Simulation summary

crystal	space group	case	measured	functional	remark	result
CaRhSiN	P4/nmm	-	-	rVV10	-	DOS within ~0.2 eV of EF 0.175 states/eV per atom
(100) CuAl2-type Ta2Ni surface	-	9.2 Å thick film	-	r²SCAN	-	work function φ 3.68 eV
Ta2NbMoS8	Pmm2	neutral vacant S site (next to 1 Nb and 2 Ta), 24-atom cell, chemical potentials of the pure elements	-	HSE06+D3(BJ)	doubtful: it includes the strain energy of another functional's geometry	formation energy E_f 2.99 eV
Ba8Rh3Ag	R-3m	neutral vacant Rh site, 24-atom host supercell	-	r2SCAN+SOC	-	DOS within ~0.4 eV of EF 0.673 states/eV per atom
Cs2InCrI6	Fm-3m	-	-	r²SCAN	not the ground state	E_f -1.23 eV per atom
L11 PdAg	-	neutral vacant Ag site, 32-atom host supercell	-	r²SCAN	-	average nearest-neighbor outward relaxation at the defect site -0.042 Å; maximum atomic displacement in the host lattice 0.064 Å
TiAu9	C2/m	neutral vacant Au site (site 1 of 5), 30-atom cell, Au-rich growth conditions	-	GGA-PBEsol	-	formation energy E_f 0.58 eV
Zr5Ge3O	P63/mcm	-	-	rMS-RPBEl	-	DOS within ~0.4 eV of EF 0.426 states/eV per atom
Cd2GeAs4	Pnma	-	-	HSE	-	calculated widest DOS gap near the Fermi level EF 0.673 eV; calculated gap between the highest occupied and lowest unoccupied levels 0.673 eV
CrSi	P4/nmm	(001) surface, 10.3 Å film	CrSi (P213): work function 3.47 eV (298 K)	DFT-LDA	-	work function φ 4.21 eV
Ti5Mn4Co	P4/mmm	neutral Co vacancy, 40-atom cell, from the pure elements	-	GGA-PBEsol	-	formation energy E_f 2.20 eV
In2S3	R-3c	-	In2S3 (I41/amd): band gap 2.1 eV	GW (G0W0@r2SCAN)	-	calculated widest DOS gap near the Fermi level EF 1.364 eV; calculated gap between the highest occupied and lowest unoccupied levels 1.364 eV
ordered Mg0.25Zn0.75O	Cmmm	Cd dopant on a Zn site (site 2 of 2), 1 of 12 replaced	-	vdW-DF2	doubtful: it includes the strain energy of another functional's geometry	substitution energy 1.18 eV
MgVRu2	P4/mmm	-	-	PET-MAD-S 1.6 (machine-learned potential)	without LO-TO splitting	highest-frequency Γ mode without LO–TO splitting 345 cm^-1
Hf4Fe2PdPtSb4	I-4	-	-	PBEsol+U	-	volume 19.2 Å3/atom
NbAu2Zn3	P4/mmm	neutral vacant Zn site (next to 8 Au and 4 Zn), 24-atom host supercell	-	r2SCAN+SOC	-	DOS within ~0.4 eV of EF 0.413 states/eV per atom
Au4As4Se3S	P1	-	-	SevenNet-l3i5 (machine-learned potential)	doubtful: it includes the strain energy of another functional's geometry	mixing enthalpy with respect to Pca21 AuAsS and Pca21 AuAsSe -2.426 meV per atom
Nb2Ru	-	thin film exposing the (001) face, ~10 Å thick, outermost Nb replaced by Ta	-	GGA-PBEsol	-	mean nearest-neighbour (NN) spacing 2.669 Å; z_max − z_min of the atomic positions 7.640 Å; distance from a substituent to the closest unsubstituted atom of the slab 2.627 Å
Ba10Bi4O3	I4/mmm	In dopant on a Bi site (9-fold site), 1 of 8 replaced	-	r²SCAN	-	unit-cell parameter a 5.386 Å; length of lattice vector c 41.15 Å; average nearest-neighbor distance at the 9-coordinate dopant site 3.695 Å; change in cell volume per atom 1.797 %
Zn3Ga2Se6	R3	In dopant on a Zn site, 1 of 9 replaced	-	r2SCAN+D3(BJ)-ATM	-	substitution energy 1.61 eV
MoIr2Al	P4/mmm	-	-	GGA-PBEsol	-	softest optical mode frequency at q = 0 (negative if unstable) 114.0 cm^-1
(10-10) Cs2SrMnBr6 surface	P-3m1	13.3 Å thick film	-	HISS	-	calculated band gap 5.18 eV
Hf2Ru6C	Fm-3m	B substituting for C, 1 in 4	-	TASK	-	DOS within ~0.4 eV of EF 0.899 states/eV per atom
(11-20) KScSe2 surface	R3m	17.7 Å thick film	-	GGA-PBEsol	-	electron affinity 2.97 eV